Computed values

With transition-state theory on optB88-vdW//r2SCAN+rVV10, we obtain for the reaction O-H* + MoOCl4 → O-MoOCl3* + HCl on OH-terminated a-WO3 (4.1 OH/nm²) as a model for tungsten native oxide (1.46 nm² cell, gas at 10 Pa) (remark: not checked against measurements; one patch of a glass that a learned potential made) a log10 k_des (k_des in s⁻¹) for the gaseous product at 250 °C of 13.0.
With transition-state theory on r2SCAN+rVV10, we obtain for the reaction MoCl4* + H2 → MoHCl3* + HCl on amorphous HfO2 slab (OH density 6.7 nm⁻²) after MoCl5 → MoCl4(ads) + Cl(ads) (1.19 nm² cell, gas at 10 Pa) (remark: not checked against measurements; one patch of a glass that a learned potential made) a log10 k_des (k_des in s⁻¹) for the gaseous product at 250 °C of 10.9 and a log10 of the reactive sticking coefficient at 250 °C of -13.5.
Calculations on the reaction [C2H2N3]* + Ru(tmm)(CO)3 → [C2H2N3]Ru(tmm)(CO)2* + CO (Ru(tmm)(CO)3 = tricarbonyl(trimethylenemethane)ruthenium) at a full inhibitor layer of 1,2,4-triazole (bound by triazole + NH2* → C2H2N3* + NH3; 3.4 per nm²), less one molecule per cell, on amorphous Si3N4 with 4.3×10¹⁴ cm⁻² NH2 and 4.3×10¹⁴ cm⁻² NH (1.16 nm² cell, gas at 10 Pa) with transition-state theory on ωB97M-V//r2SCAN+rVV10 (remark: not checked against measurements; its edge-sharing tetrahedra may be unusually reactive; one patch of a glass that a learned potential made; the separated products may be too high; the slab has a lower form; with estimated vibrations) yield a log10 k_des (k_des in s⁻¹) for the gaseous product at 250 °C of 13.0.
With transition-state theory on r2SCAN+rVV10, we obtain for the reaction WF5* + H2 → WHF4* + HF on product surface of O-H* + WF6 → O-WF5* + HF on methylated amorphous SiO2 (a model for SiOCH with 2.8 Si-CH3 and 1.4 OH per square nanometer) (1.45 nm² cell, gas at 10 Pa) (remark: not checked against measurements; one patch of a glass that a learned potential made; the slab may have a lower form) a log10 k_des (k_des in s⁻¹) for the gaseous product at 250 °C of 12.7 and a log10 of the reactive sticking coefficient at 250 °C of -19.7.
With transition-state theory on r2SCAN+rVV10, we obtain for the reaction [C5H6O2]H* + MoCl5 → [C5H6O2]MoCl4* + HCl at a full inhibitor layer of acetylacetone (enol) (bound by Hacac → C5H7O2* + ½ H2; 2.4 per nm²) on clean (111) surface of platinum (1.67 nm² cell, gas at 10 Pa) (remark: not checked against measurements; with estimated vibrations) a log10 k_des (k_des in s⁻¹) for the gaseous product at 400 °C of 12.8 and a log10 of the reactive sticking coefficient at 400 °C of -3.0.
Calculations on the reaction C4H11O3Si* + H* → Si(nBu)(OH)3 at a full inhibitor layer of butyltrihydroxysilane (bound by Si(nBu)(OH)3 + OH* → SiC4H11O3* + H2O; 3.6 per nm²) on amorphous Al2O3 with 7.2 OH/nm² (1.11 nm² cell) with transition-state theory on r2SCAN+rVV10 (remark: this method missed its lab check on layers' densities and losses; one patch of a glass that a learned potential made; the slab has a lower form; with estimated vibrations) yield a log10 k_des (k_des in s⁻¹) for the gaseous product at 250 °C of 1.3.